Computed values

BaLa11Sb4Te8 (P4/mmm, no. 123) / r2SCAN+rVV10 / crystallographic density Dx 6.33 g cm⁻³ / formation energy ΔEcp relative to the most competing phases 20 meV/atom / cohesion energy 5.10 eV/atom / total density of states (TDOS) at EF 0.46 per eV per atom
Al6Ga5Li11Mg2O24 (C2/m, no. 12) / DFT-r2SCAN / crystallographic density Dx 4.18 g cm⁻³ / formation energy ΔEcp relative to the most competing phases 28 meV/atom / cohesion energy 5.23 eV/atom
Al3La3Ni2Ru (P-62m, no. 189) / DFT-r2SCAN / crystallographic density Dx 6.49 g cm⁻³ / formation energy ΔEcp relative to the most competing phases 74 meV/atom / cohesion energy 4.72 eV/atom / total density of states (TDOS) at EF 0.73 per eV per atom
Ba3CrO5 (I4/mcm, no. 140) / DFT-r2SCAN / crystallographic density Dx 5.81 g cm⁻³ / formation energy ΔEcp relative to the most competing phases -9 meV/atom / cohesion energy 5.43 eV/atom
RbF·H2O (C2/m, no. 12) / DFT-r2SCAN / crystallographic density Dx 2.80 g cm⁻³ / formation energy ΔEcp relative to the most competing phases 12 meV/atom / cohesion energy 3.62 eV/atom
Ba3PbSn4O12 (P4mm) / DFT-r2SCAN / crystallographic density Dx 7.62 g cm⁻³ / formation energy ΔEcp relative to the most competing phases 22 meV/atom / cohesion energy 5.04 eV/atom
LiBaSrBiSe (P63mc) / DFT-r2SCAN / crystallographic density Dx 5.34 g cm⁻³ / formation energy ΔEcp relative to the most competing phases 34 meV/atom / cohesion energy 3.58 eV/atom
ScTe4Tl2Y (R-3m, no. 166) / r2SCAN+rVV10 / crystallographic density Dx 6.71 g cm⁻³ / formation energy ΔEcp relative to the most competing phases 6 meV/atom / cohesion energy 4.07 eV/atom